First-principles data

With HSE06-D3(BJ)//r2SCAN+rVV10, we obtain for the reaction PH3(g) + H* → PH2* + H2(g) (exchange with a surface group; the two bonds swap partners) at a surface Si atom on H-covered Si(001)-2×1, with one C atom just under the site (2.36 nm² supercell) (remark: not checked against measurements) an activation barrier (from the adsorbed state) of 1.99 eV, a transition-state energy (relative to the separated reactants) of 1.71 eV, a reverse barrier (from the adsorbed products) of 2.09 eV and an overall barrier (largest rise from any state to a later one, desorption included) of 1.99 eV.

With HSE06-D3(BJ)//r2SCAN+rVV10, we obtain for the etch step (*O)(*Si)(*SiH)SiH + HCl(g) → (*Si)(*SiH)SiHCl + *OH (HCl breaking the Si-O back bond; O inserted in one of its back bonds) on H-terminated Si(100)-(2×1) (one H per dimer atom) (cell area 1.18 nm²) (remark: r2SCAN+rVV10 missed its lab check on barriers) an activation barrier (from the adsorbed state) of 1.02 eV, a transition-state energy (relative to the separated reactants) of 0.68 eV, a reverse barrier of 0.22 eV and an overall barrier (largest rise from any state to a later one) of 1.02 eV.

With rev-vdW-DF2//r2SCAN+rVV10, we obtain for the ligand transfer F* + AlCl(CH3)2 → CH3* + AlFCl(CH3), which hands CH3 to a top Si atom (originally bonded to 3 O and 1 F) on α-cristobalite SiO2(101) with an F coverage of 4.9 nm⁻² (1.63 nm² supercell) (remark: r2SCAN+rVV10 missed its lab check on barriers; a higher saddle may lie on the way) an activation barrier (from the adsorbed state) of 0.82 eV, a transition-state energy (relative to the separated reactants) of 0.37 eV, a reverse barrier (from an intermediate) of 1.56 eV and an overall barrier (largest rise from any state to a later one, desorption included) of 0.82 eV.

Calculations on the etch step (*Si)2(*SiH)GeF + HF(g) → (*Si)2GeF2 + *SiH2 (HF breaking the Ge-Si dimer bond) on Si0.5Ge0.5(100)-(2×1), with one H on each dimer atom (at a site where one Ge atom starts bonded to F at 1.76, Si at 2.40, Si at 2.41, Si at 2.45 Å, 1.22 nm² cell) with ωB97M-V//r2SCAN+rVV10 (remark: r2SCAN+rVV10 missed its lab check on barriers; one random arrangement of the alloy) yield an activation barrier (from the adsorbed state) of 1.74 eV, a transition-state energy (relative to the separated reactants) of 1.28 eV and a reverse barrier of 2.08 eV.

Calculations on the reaction N-H* + Ru(C6H6)(chd) → N-Ru(chd)(C6H6·H)* (Ru(C6H6)(chd) = (benzene)(1,3-cyclohexadiene)ruthenium) on AlN(0001) with every outermost Al atom capped, 75% by NH2 and 25% by NH3 (surface cell area 1.00 nm²) with rev-vdW-DF2//r2SCAN+rVV10 (remark: r2SCAN+rVV10 missed its lab check on barriers; a higher saddle may lie on the way; a lower path may exist; the polar slab has an unscreened field) yield an activation barrier (from the adsorbed state) of 3.42 eV and a transition-state energy (relative to the separated reactants) of 2.89 eV.

Calculations on the reaction BH3 → BH2* + H* (dissociative adsorption) on pristine Ir(111) surface (1.02 nm² supercell) with r2SCAN+rVV10 (remark: this method missed its lab check on barriers; no saddle was found; the barrier from the intact adsorbed state is unknown) yield an activation barrier (from the start of the path) of 0.00 eV.

With r2SCAN+rVV10, we obtain for the reaction O-SiMe3* + H2O → O-H* + SiMe3(OH) (inhibitor's displacement; following O-H* + SiMe3(NMe2) → O-SiMe3* + HNMe2; the grafted Si is bonded to one O of the surface) on hydroxylated α-Al2O3(0001), with 15.3 bridging OH per nm² (1.37 nm² cell) (remark: not checked against measurements; other bonds change too; the saddle covers only part of the step) an activation barrier (from the adsorbed state) of 2.04 eV, a transition-state energy (relative to the separated reactants) of 1.36 eV and a reverse barrier (from the adsorbed products) of 2.11 eV.

Calculations on the reaction Cl* + H* → HCl (ligand's removal by adsorbed hydrogen; following HCl → Cl* + H*) on bare Mo(110) (1.12 nm² cell) with r2SCAN+rVV10 (remark: not checked against measurements; no saddle was found) yield an activation barrier of 3.11 eV.

With ωB97M-V//r2SCAN+rVV10, we obtain for the reaction phenol → OPh* + H* (by O-H scission, opening one of the surface's Si-N bonds) on a-Si3N4 surface bearing 4.3 NH2 groups and 4.3 NH groups per nm² (surface cell area 1.16 nm²) (remark: r2SCAN+rVV10 missed its lab check on barriers; its edge-sharing tetrahedra may be unusually reactive; one patch of a glass that a learned potential made; the slab has a lower form) an activation barrier (from the adsorbed state) of 1.27 eV and a transition-state energy (relative to the separated reactants) of 0.18 eV.

With r2SCAN+rVV10, we obtain for the reaction O-H* + Mo(PhEt)2 → O-Mo(PhEt)(PhEt·H)* (Mo(PhEt)2 = bis(ethylbenzene)molybdenum) on amorphous Ta2O5 surface bearing 4.7 OH groups per nm² (surface cell area 1.27 nm²) (remark: this method missed its lab check on barriers; a lower path may exist; crowded by its periodic images; one patch of a glass that a learned potential made; the slab has a lower form) an activation barrier (from the adsorbed state) of 1.26 eV and a transition-state energy (relative to the separated reactants) of -0.15 eV.

Calculations on the ligand transfer F* + HI → I* + HF, which hands I to a top Hf atom (originally bonded to 5 F and 1 O) on amorphous HfO2 (6.7 F nm⁻²) (1.19 nm² supercell) with RPBE//r2SCAN+rVV10 (remark: r2SCAN+rVV10 missed its lab check on barriers; one patch of a glass that a learned potential made; the barrier may be largely the molecule's release from another site; the products lie above the transition state; the saddle covers only part of the step; the surface is metastable, as it has a lower form) yield an activation barrier (from the adsorbed state) of 0.43 eV, a transition-state energy (relative to the separated reactants) of 0.50 eV and an overall barrier (largest rise from any state to a later one, desorption included) of 0.53 eV.

With rev-vdW-DF2//r2SCAN+rVV10, we obtain for the reaction SiH3(g) + Cl* → SiH3Cl(g) (abstraction by a radical) at a surface Ge atom on Cl-terminated Ge(111) (1.25 nm² supercell) (remark: r2SCAN+rVV10 missed its lab check on barriers) an activation barrier (from the adsorbed state) of 0.00 eV and a transition-state energy (relative to the separated reactants) of -0.15 eV.

Calculations on the ligand transfer O* + NbF5 → O-NbF4* + F*, which hands F to a top Ga atom (originally bonded to 3 O) on unmodified β-Ga2O3(010) surface (1.37 nm² supercell) with RPBE//r2SCAN+rVV10 (remark: not checked against measurements; a higher saddle may lie on the way; a ligand has nearly transferred in the adsorbed state; the saddle may be that of another motion; the surface is metastable, as it has a lower form) yield an activation barrier (from the adsorbed state) of 0.03 eV.

Calculations on the reaction C6H6N* + H* → aniline at a full inhibitor layer of aniline (bound by aniline + OH* → C6H6N* + H2O; 2.7 per nm²) on amorphous MoO3 with 4.1 OH per nm² (a model of molybdenum's native oxide) (1.46 nm² cell) with r2SCAN+rVV10 (remark: this method missed its lab check on layers' densities and losses; from a constrained structure, not a true saddle; one patch of a glass that a learned potential made) yield an activation barrier of 0.69 eV.